r2SCAN predicts that Sc3Rh2Si4 (C2/m) has a perceptual lightness L* of 76, a redness (a*) of 1, a b* value of 1 and a colour coordinate C* (CIELAB) of 2. r2SCAN predicts that orthorhombic Mg1 Pt2 Rh1 Y3 Zn2 (No. 38) has a perceptual lightness L* of 75, a redness (a*) of 12, a b* value of 3 and a colour coordinate C* (CIELAB) of 12. r2SCAN gives orthorhombic Ca3 Ga4 Zn4 (No. 71) a perceptual lightness L* of 82, a redness (a*) of 0.00, a b* value of 20 and a colour coordinate C* (CIELAB) of 20. r2SCAN gives layered perovskite Sr2IrO4 a perceptual lightness L* of 55, a redness (a*) of -3, a b* value of -3 and a colour coordinate C* (CIELAB) of 4. r2SCAN predicts that La2Ir4CuSn3 (P-4m2) has a perceptual lightness L* of 76, a redness (a*) of 2, a b* value of 0.00 and a colour coordinate C* (CIELAB) of 2. r2SCAN gives tetragonal Co2 Mn1 Si1 (No. 123) a perceptual lightness L* of 74, a redness (a*) of 0.00, a b* value of -4 and a colour coordinate C* (CIELAB) of 4. r2SCAN gives RhIr2Pd (R-3m) a perceptual lightness L* of 91, a redness (a*) of 0.00, a b* value of 3 and a colour coordinate C* (CIELAB) of 3. r2SCAN gives monoclinic As1 Cu2 P3 Si2 (No. 5) a perceptual lightness L* of 49, a redness (a*) of 14, a b* value of -19 and a colour coordinate C* (CIELAB) of 24. r2SCAN predicts that Ca2NiSn6 (Amm2) has a perceptual lightness L* of 81, a redness (a*) of 0.00, a b* value of 4 and a colour coordinate C* (CIELAB) of 4. r2SCAN gives orthorhombic Ir1 Pd2 Ta1 (No. 38) a perceptual lightness L* of 81, a redness (a*) of -1, a b* value of 0.00 and a colour coordinate C* (CIELAB) of 1. r2SCAN gives Hf2Cu2Al3 (Cmcm) a perceptual lightness L* of 80, a redness (a*) of 0.00, a b* value of 4 and a colour coordinate C* (CIELAB) of 4. r2SCAN predicts that L21 Co2CrGa has a perceptual lightness L* of 80, a redness (a*) of 0.00, a b* value of -5 and a colour coordinate C* (CIELAB) of 5.